First-principles data

At the r2SCAN meta-GGA level, Ac₃Al₄Si₆ (P3̄m1) shows a computed band gap with SOC of 0.00 eV.